First-principles data

a-In–Ga–Zn–O with cation ratio In:Ga:Zn = 1:3:2, In atom (with a share of the trapped electrons; neighbours O at 2.12, 2.15, 2.20 and 2.25 Å; nearest metal Ga at 2.64 Å; 2.21 Å from the defect) at an O vacancy (charge 0; the missing O was bonded to 3 In and 1 Ga; nearest metals Ga at 1.7 Å, In at 2.2 Å, In at 2.5 Å, In at 2.6 Å and Zn at 3.1 Å) / DFT (r2SCAN) (remark: not checked against measurements; a learned potential made the glass; with the core hole its sign may differ) / initial-state chemical shift of the In 1s binding energy from its mean in the defect-free film 0.09 eV / initial-state ΔBE(In 1s) vs. the same atom without the defect 0.08 eV
I atom elimination from POI upon gas-phase electron capture to leave the PO⁻ anion / ωB97M-V//ωB97X-D3(BJ) (remark: not checked against measurements) / thermochemical reaction threshold ΔE(0 K) 1.21 eV
conversion of adsorbed NH₃ and adsorbed iodine into adsorbed NH₂ and adsorbed HI on Mo(321) / harmonic transition-state theory on RPBE//rev-vdW-DF2 / base-10 logarithm of the per-site forward rate constant in s⁻¹ at 200 °C and unit coverages -1.9 / base-10 logarithm of the per-site forward rate constant in s⁻¹ at 300 °C and unit coverages 0.6 / base-10 logarithm of the per-site forward rate constant in s⁻¹ at 400 °C and unit coverages 2.3 / log10 kb (s⁻¹ per site, unit coverages) at 300 °C 10.6
GaN, Sc_Ga–V_Ga complex, net magnetization 2 μB (q = +1), 3 μB (q = 0) / HISS (remark: may be a broken-symmetry spin state; the spin is unsure; the pair isn't bound at some charges; such values missed their lab check) / 0 K emission peak width (FWHM) for capture of a CBM electron by the +1 charge state 0.36 eV
Ag impurity at a Σ19 [11̄0](331) symmetric tilt GB in fcc Cu, areal solute density 1/1.11 nm⁻² / DFT (r2SCAN) (remark: not checked against measurements) / surface binding energy of the solute relative to a substitutional site in bulk Cu, negative for binding, at the most stable site on either fracture surface -0.76 eV
Cl substituting for Si at the coincidence interface of tetragonal WSi₂(110) with Ta-terminated WC-type TaN(0001), 1 solute per 0.71 nm², 4:9 surface unit cell match, twist angle 0.2°, TaN strain 3.1% and 2.3% / RPBE (remark: the same calculation in r2SCAN missed its lab check; an idealized interface, with no sites tried inside the TaN; the conductor would break within itself first) / free-surface minus interface segregation energy per solute atom (Rice-Wang, negative = embrittling), with the solute on the TaN fracture surface -4.92 eV
elementary step acac* + H₂O₂* -> Hacac* + OOH* on the Ir(111) surface, Hacac: acetylacetone (enol), acac: acetylacetonate / rev-vdW-DF2 (remark: not checked against measurements) / surface reaction energy ΔE, each adsorbate in its own cell 0.07 eV
the gas-phase ion-pair formation e⁻ + SiHMe(OEt)2 → SiH(OEt)2⁺ + CH3⁻ + e⁻ / CCSD(T)//ωB97X-D3(BJ) (remark: not checked against measurements) / thermochemical reaction threshold ΔE(0 K) 10.15 eV
Ni₂Si (No. 62), V_Ni, Ni (4c), 1NN: Si, 2.32 Å / PBEsol + defect scattering theory (remark: not checked against measurements) / average residual resistivity per at.% over crystal directions, dilute limit 9.91 μΩ cm per at.%
amorphous WO3 with 4.1 OH per nm² (a model of tungsten's native oxide) versus methylated amorphous SiO2 (a model of SiOCH), with 2.8 Si-CH3 and 1.4 OH per nm², initial uptake of bis(ethylcyclopentadienyl)ruthenium after the inhibitor trimethoxy(propyl)silane (100 Pa; a layer with a one-molecule gap in each cell wherever it stays), 10 Pa precursor partial pressure / transition-state theory on HSE06-D3(BJ)//r2SCAN+rVV10 (no better than guessing on published processes) (remark: r2SCAN+rVV10 missed its lab check on sticking probabilities; first steps on ideal surfaces, not a film's selectivity; one patch of a glass that a learned potential made; the limits are for a further step that takes 1 s or no time; the slab may have a lower form; this approach missed its lab check on selectivity; uptake on SiOCH may be too high; uptake on oxidised W is rough) / lower bound on log10 of the oxidized W:SiOCH uptake-rate ratio at 150 °C 9.5 / upper limit of the common logarithm of the ratio of the uptake rate on oxidized tungsten to that on SiOCH at 150 °C 12.8
w-AlN:B with B at 4.17% of cation sites, (0001) film, εxx = εyy = +3%, single SQS cell (Al₄₆B₂N₄₈) / HSE06 on r2SCAN+rVV10 geometries (remark: this method missed its lab check) / calculated energy band gap (counting any defect levels) 5.05 eV
AlAs, H_As, charge state +2, off-center H, free-carrier scattering neglected, defect concentration 1×10²⁰ cm⁻³ / r2SCAN + T-matrix and Boltzmann transport (remark: this method missed its lab check on dopants that give free carriers; the defect's scattering is probably a little low) / reduction in lattice thermal conductivity at room temperature 74 % / 300 K thermal resistivity rise due to defects 29 m K/kW
Li-Nb co-doped wurtzite GaN with 8.33% Li and 8.33% Nb on the cation sites, σ = 0, single SQS configuration, Ga₄₀Li₄Nb₄N₄₈ / hybrid DFT (HSE06) (remark: not checked against measurements) / electromechanical coupling factor kt² 1.3 %
MoSi2-type Hf₂Cu (No. 139), crystal structure from r2SCAN / HSE06 + Boltzmann transport with a constant relaxation time (remark: the same calculation in r2SCAN missed its lab check on Hall coefficients for a constant mean free path; a component's sign depends on the scattering that is assumed) / low-field Hall coefficient R0 for H ∥ a at T = 295 K 8.95 ×10⁻¹⁰ m³/C / low-field ordinary Hall coefficient RH at 295 K for B ∥ c 0.568 ×10⁻¹⁰ m³/C / orientationally averaged weak-field ordinary Hall coefficient at 295 K 6.16 ×10⁻¹⁰ m³/C
alpha-Al2O3 (R-3c), C on Al's site, neutral, 1 unpaired electron, C relaxed off the site, 1e20 defects/cm³ / HSE06 (partly with r2SCAN force constants) + T-matrix and Boltzmann transport (remark: the same calculation in r2SCAN missed its lab check; leaves out scattering by the defect's spin or reorientation) / average defect scattering rate of 2 THz phonons from the force-constant difference alone 0.56 ns⁻¹ / average defect scattering rate of 3 THz phonons from the force-constant difference alone 3.0 ns⁻¹ / average defect scattering rate of 4 THz phonons from the force-constant difference alone 11 ns⁻¹ / average defect scattering rate of 6 THz phonons from the force-constant difference alone 110 ns⁻¹ / average defect scattering rate of 8 THz phonons from the force-constant difference alone 150 ns⁻¹ / average defect scattering rate of 12 THz phonons from the force-constant difference alone 180 ns⁻¹
OH-terminated amorphous TiO₂ (4.1 OH nm⁻²), reaction C5H13O3Si* + H* → C5H14O3Si at a full inhibitor layer of trimethoxy(propyl)silane (bound by Si(nPr)(OMe)3 + H* → SiC5H13O2* + CH4O; 2.0 per nm²), slab cell with a surface area of 1.46 nm² / transition-state theory on ωB97M-V//r2SCAN+rVV10 (remark: r2SCAN+rVV10 missed its lab check on layers' densities and losses; one patch of a glass that a learned potential made; the loss may only thin the layer; with estimated vibrations) / log10 of the net rate per site in s⁻¹ at 150 °C, ignoring competing reactions -13.2 / log10 of the net rate per site in s⁻¹ at 250 °C, ignoring competing reactions -6.8 / log10 of the net rate per site in s⁻¹ at 350 °C, ignoring competing reactions -2.5 / log10 of the net rate per site in s⁻¹ at 450 °C, ignoring competing reactions 0.5
H-elimination step cyclo[CH₂CH₂CH₂CHCH]* → cyclo[CH₂CH₂CHCHCH]* + H* on an Ru(101̄1) slab / optB88-vdW//rev-vdW-DF2 (remark: not checked against measurements) / surface reaction energy ΔE, each adsorbate in its own cell -0.34 eV
PdAl (No. 198), (100) face, outer planes as cut: AlPd/AlPd/Pd/Al at depths of 0.0/1.0/2.4/2.5 Å / r2SCAN+rVV10//rev-vdW-DF2 (remark: not checked against measurements) / specific surface energy 1.77 J/m²
the reaction SiClF* → SiCl* + F* on Ni/Si-terminated NiSi(010) (axes b < a < c) / harmonic transition-state theory on r2SCAN+rVV10//rev-vdW-DF2 (remark: the same calculation in rev-vdW-DF2 missed its lab check on barriers) / log₁₀ of the forward rate constant kf (s⁻¹) at 200 °C 7.6 / log₁₀ of the forward rate constant kf (s⁻¹) at 300 °C 8.4 / log₁₀ of the forward rate constant kf (s⁻¹) at 400 °C 9.1 / log10 kb (s⁻¹ per site, unit coverages) at 300 °C 5.5
glassy InGaZnO₄, In atom (bonded to 5 O; 3.16 Å from the defect) at an O vacancy (charge +2; the missing O was bonded to 3 In; nearest metals In at 2.1 Å, In at 2.2 Å, In at 2.2 Å, Zn at 3.0 Å and In at 3.2 Å) / LAK on r2SCAN geometries (remark: such values missed their lab check, which had only other elements; a learned potential made the glass) / C_Q(¹¹⁵In) 189 MHz
Ta₂NiS₅ (No. 63), r2SCAN-relaxed structure, a < b < c / r2SCAN + Boltzmann transport with a constant relaxation time (remark: this method missed its lab check on Hall coefficients for a constant mean free path; without dispersion, so weakly bound layers or chains may lie too far apart; its Fermi surface is small, so slight doping could change this greatly; it has a gap, or nearly one, in some functional, so may be no metal; the mean Hall coefficient's sign depends on the scattering that is assumed; so anisotropic that a polycrystal's value can lie far from the mean; numerically unsure, as it hardly conducts in one direction) / low-field Hall coefficient R0 for H ∥ a at T = 295 K 84.8 ×10⁻¹⁰ m³/C / 295 K ordinary Hall coeff. (low field, B along b, − for electrons, + for holes) 508 ×10⁻¹⁰ m³/C / low-field ordinary Hall coefficient RH at 295 K for B ∥ c -364 ×10⁻¹⁰ m³/C / orientationally averaged weak-field ordinary Hall coefficient at 295 K 76.2 ×10⁻¹⁰ m³/C
diamond cubic Si (Fd-3m), In on Si's site next to Se on Si's site, charge +1, atom: In with 3 Si at 2.50 Å and 1 Se at 2.77 Å, part of the defect / r2SCAN ΔSCF (remark: such values missed their lab check, which had only other elements; one k-point can split like atoms by about 0.3 eV) / In 3d core-level binding energy shift relative to substitutional In on the Si site in charge state -1 1.24 eV / In 3d initial-state CLS vs. In_Si (q = -1) 1.09 eV / final-state contribution to the In 3d core-level shift relative to In on the Si site in charge state -1 0.15 eV
reaction of MoOCl₃ with HI to form MoOCl₂I and HCl in the gas phase / ωB97M-V//ωB97X-D3(BJ) / Eckart tunneling coefficient of the highest-lying transition state at 100 °C 1.2 / Eckart tunneling coefficient of the highest-lying transition state at 200 °C 1.1 / Eckart tunneling coefficient of the highest-lying transition state at 300 °C 1.1 / Eckart tunneling coefficient of the highest-lying transition state at 400 °C 1.1
Gd substituting for Zr at the 180° domain wall on (010) in ferroelectric orthorhombic (Pca2_1) ZrO₂, opposite tetragonal-mode signs in the two domains, no polar-layer offset (locally Pbca), q = -1, defect at nonpolar parent coordinates (0, 0, 0), 54 Å² of DW per defect, DW motion with O crossing the cation plane / PBEsol on r2SCAN+rVV10 geometries (remark: not checked against measurements) / total barrier to moving the same area of domain wall with no defect present 0.650 eV
C_Se in free-standing monolayer GaSe / rev-vdW-DF2 (remark: not checked against measurements) / formation energy when neutral (from graphite and solid Se) 4.05 eV
reaction of HF with SiH(OH)₃ in water to give SiF(OH)₃ and H₂, undissociated solutes at 1 mol L⁻¹ in pure water, no explicit solvent molecules / r2SCAN-D4/SMD//B3LYP-D4 (remark: checked against only a few measurements; the continuum hydrates HF too weakly) / ΔG of reaction (25 °C) -131.7 kJ/mol
a free-standing (112) film of 3 cation layers cut from tetragonal (P42/nmc) ZrO2, indexed on a 3.6 × 3.6 × 5.2 Å cell, bare, held to its symmetry / r2SCAN+rVV10 (remark: not checked against measurements) / E_rel of the parent crystal (reference: bulk monoclinic P21/c) 60.9 meV per cation
gas-phase reaction Si(NMe2)4 + H2O → Si(NMe2)3(OH) + HNMe2 / PBE0-D3(BJ) (remark: not checked against measurements) / ΔH_298K for the reaction -38.4 kJ/mol / ΔS_rxn at 298 K and 1 bar 46 J/(mol K)
hydrogenated amorphous silicon carbide (a-SiC:H, 42 at.% H, Si₄₀C₄₄H₆₀ cell), one Ne atom, energetically preferred site in one glass model, centered 2.37 Å from the nearest atom of the unperturbed network, closest approach Ne–H at 2.42 Å / PBE0-D3(BJ) on r2SCAN+rVV10 geometries (remark: not checked against measurements; the glass is a bond-switching model) / energy of solution from the gas phase (negative if energetically favourable) -0.02 eV
bare Rh(111), Si atom (bonded to 3 N, and to 2 Rh of the surface) of intact adsorbed SiH(NMe2)3, coverage 1.01 per nm² / r2SCAN on r2SCAN+rVV10 geometries (remark: partly dissociated, with a bond stretched by over 18%; at best metastable, as a reacted form is lower) / ground-state QTAIM charge of Si 2.44 e / Bader charge on core-ionised Si, counting the hole's positive charge 1.53 e / number of electrons gained by the adsorbate on core-hole formation from Bader analysis, which overestimates the charge transfer 1.52
Si₃Ge (space group P-4m2) with 4.17% of the Si atoms replaced by C (1.5×10²¹ cm⁻³), ordered alloy, periodic array of neutral dopants, site beside 4 Si, at the undoped r2SCAN lattice, a competing form, moved to the site beside 2 Si and 2 Ge, site symmetry mm2 / DFT (r2SCAN) (remark: not checked against measurements) / E_rel vs. the preferred configuration of -42m site symmetry 0.260 eV / average C nearest-neighbor distance 2.068 angstrom / shortest C nearest-neighbor distance 2.006 angstrom / max. C NN distance 2.130 angstrom / off-site displacement of the carbon atom 0.04 angstrom
CNH₂ on Si-terminated NiSi₂(111) / rev-vdW-DF2 (remark: this method missed its lab check) / E_form (ref. CH₄(g), NH₃(g), H₂(g)) 2.49 eV